## HfO2(-111) (monoclinic, clean surface), intact adsorbed SiMe3Cl, θ = 0.76 nm⁻²
r2SCAN on r2SCAN+rVV10 geometries results
remark: at best metastable, as a reacted form is lower
vacuum-level shift upon adsorption (vs. the adsorbate-free surface): -0.85 eV

## InGaZnO4 in the amorphous state, O atom (bonded to 1 In, 1 Ga and 2 Zn; 3.38 Å from the defect) at an O vacancy (charge 0; the missing O was bonded to 2 Ga and 1 Zn; nearest metals In at 2.1 Å, Zn at 2.1 Å, Ga at 2.2 Å, Ga at 2.9 Å and In at 3.2 Å)
r2SCAN results
remark: such values missed their lab check; a learned potential made the glass
¹⁷O C_Q: -2.39 MHz
quadrupole asymmetry parameter η: 0.24